{"compound": "MgZnO2 (Pmc21) with Ge on 3.12% of the Mg sites (6.6×10²⁰ cm⁻³)", "system": "ordered alloy, periodic array of neutral dopants, at the undoped r2SCAN lattice, no spin-orbit coupling", "method": "r²SCAN", "remark": "not checked against measurements", "electron–dopant scattering potential (rms matrix element × cell volume) for states 0.56 Å⁻¹ apart and 0.78 eV from the band edge [eV Å³]": 220}
{"compound": "isolated W adatom on a freestanding 2H-phase WSe₂ monolayer biaxially stretched by 4%", "method": "r2SCAN+rVV10", "remark": "the adatom has sunk in, nearly as a split interstitial; the same atoms are lower as another defect; such values missed their lab check", "(0/+) donor level above the valence band [eV]": 0.02, "(0/+) donor level below the conduction band [eV]": 1.10, "position of the +1/0 defect transition level relative to E_vac [eV]": -5.38}
{"compound": "Ta_6 cluster on the clean ZrN(100) surface", "system": "not reacted with the substrate", "method": "RPBE", "remark": "the same calculation in r2SCAN+rVV10 missed its lab check; a larger cell may hold a lower, longer shape; the program warned about an electronic state", "flat-lying to heaped or upright conversion energy [eV]": 0.43}
{"compound": "the gas-phase dissociative ionization e⁻ + Si(OMe)3(dmp) → Si(OMe)3⁺ + dmp + 2 e⁻", "system": "dmp: 3-dimethylaminopropyl", "method": "ωB97M-V//ωB97X-D3(BJ)", "remark": "not checked against measurements", "thermodynamic energy threshold E_thr at 0 K [eV]": 10.09}
{"compound": "2nd intermediate of Al-P scission in AlP wet etching (etchant HCl, water solvent, cluster model Al(OH)₂(H₂O)-PH₂)", "system": "3 further explicit waters, etchant at 1 mol/L, its parts already together, a path on which the metal first binds the new group; at this point: with the bond whole and a new group other than water on the metal", "method": "ωB97M-V/SMD//B3LYP-D4", "Al(central)–P(leaving) Wiberg index": 0.38, "IAO partial charge of the central Al [e]": 1.28, "IAO charge q(P) of the leaving atom [e]": 0.20, "Al-Cl Wiberg bond order (new bond)": 0.69}
{"compound": "aqueous-phase scission of the scandium–oxygen bond in Sc(OH)₂(H₂O)-OSc(OH)₂(H₂O) (a molecular model for Sc₂O₃) by HCl", "system": "explicit solvation by 3 extra waters, 1 molar etchant in preassociated form, bond from metal to entering group formed first", "method": "PBE0-D3(BJ)/SMD//B3LYP-D4", "remark": "this method missed its lab check; the change with temperature is unreliable; the metal has fewer neighbors than in many solids, so may react far more easily than its film; the metal may hold too few waters; ωB97M-V's barriers on metals are below measured ones; forms with a further bridge, which can be much lower, were left out", "log10 of the pseudo-first-order Eyring rate constant per bond in s⁻¹ at 80 °C and 1 mol/L preassociated etchant": 7.0}
{"compound": "rutile (TiO₂)", "system": "Mo_Ti center, charge -1, spin 3/2, about D2h symmetry, nucleus: O with 2 Ti at 1.90 to 1.92 Å and 1 Mo at 2.06 Å, 2.06 Å from the atom with the most spin, mean of 4 alike", "method": "HSE", "PAW-sphere p spin population of the atom [electrons]": 0.003}
{"compound": "pristine tungsten (100) surface", "system": "one impact of a neutral 8 eV He atom, normal incidence, impact line 1.87 Å from a top W atom and 0.60 Å from another W atom 1.5 Å below the top, slab at 0 K, at peak force on the projectile", "method": "r2SCAN+rVV10 on r2SCAN geometries", "remark": "not checked against measurements; one trajectory, not a mean", "E_pot relative to the resting slab plus the isolated projectile [eV]": 6.63}
{"compound": "indium gallium oxide (amorphous, 1 In per 2 Ga)", "system": "O atom (bonded to 2 In and 1 Ga; 3.27 Å from the defect) at an O vacancy (charge 0; the missing O was bonded to 1 In and 2 Ga; nearest metals Ga at 1.7 Å, In at 1.8 Å, Ga at 2.4 Å, Ga at 3.4 Å and Ga at 3.4 Å)", "method": "HSE06 on r2SCAN geometries", "remark": "such values missed their lab check; a learned potential made the glass; it may ionize in a larger cell", "¹⁷O quadrupolar coupling constant C_Q [MHz]": 4.90}
{"compound": "indium zinc oxide (amorphous, 1 In per 1 Zn)", "system": "O atom (bonded to 2 In and 2 Zn; 3.43 Å from the defect) at an O vacancy (charge +2; the missing O was bonded to 4 In; nearest metals In at 2.3 Å, In at 2.5 Å, In at 2.7 Å, In at 2.8 Å and Zn at 3.1 Å)", "method": "r²SCAN", "remark": "such values missed their lab check; a learned potential made the glass; includes a lasting rearrangement of the glass", "¹⁷O quadrupolar coupling constant C_Q [MHz]": 4.30, "η (EFG)": 0.09}
{"compound": "RuTi", "space_group": "Pm-3m", "system": "Y on Ru's site, rich limits set by the pure elements or spontaneous vacancies, ignoring other compounds", "method": "PBEsol on r2SCAN geometries", "remark": "not checked against measurements; may not be converged with the cell's size", "heat of solution of bulk yttrium at the Ru-rich limit [eV]": 4.20, "heat of solution of bulk yttrium at the Ti-rich limit [eV]": 2.69}
{"compound": "germanium (100) surface in the 2×1 reconstruction with one hydrogen atom at each end of every dimer", "system": "etch step (*Ge)2GeBr2 + Br2(g) → (*Ge)GeBr3 + *GeBr (Br2 breaking the Ge-Ge back bond; once the site has reacted with 1 HBr), cell area 1.28 nm²", "method": "r2SCAN+rVV10", "ΔZPE_rxn (separated reactants → product) [eV]": 0.01}